Simulation summary

ωB97X-D3(BJ) predicts that the activated complex in the gas-phase protolytic reaction between Rh(CH₂CHCH₂)(CO)₂ and HCOOH that yields Rh(HCOO)(CO)₂ and CH₃CHCH₂ (singlet-state reaction) has a bond-forming H···C distance of 1.44 Å and a H–C Mayer bond order (forming bond) of 0.48. ωB97X-D3(BJ) gives the gas-phase reaction Al(CH3CH(CH3)O)(CH3)2 + HOSiH2OSiH2OH → Al(OSiH2OSiH2OH)(CH3CH(CH3)O)(CH3) + CH4 (second reactant: a molecular model of a pair of neighbouring silanols; surface modeled: silica) a length of the newly formed H–C bond in the second product of 1.10 Å and a Mayer bond order of the new H-C bond in the second product of 1.00. ωB97X-D3(BJ) predicts that an intermediate of the gas-phase silylation Ir(CH2CHCHCH2)Cp + SiH4 → Ir(CH2CHCHCH2)(SiH3) + CpH (singlet, whose only reacting bonds are the old Ir-C and the new Ir-Si) has a H-C bond distance (bond that forms during the reaction) of 2.90 Å and a Mayer bond index of the H-C bond that the reaction creates of 0.00. ωB97X-D3(BJ) predicts that the reactant complex of the gas-phase protolysis MoH2Cp2 + CH3OH → MoH2(CH3O)Cp + CpH (spin multiplicity 1) has a H-C bond distance (bond that forms during the reaction) of 2.64 Å and a Mayer bond index of the H-C bond that the reaction creates of 0.00.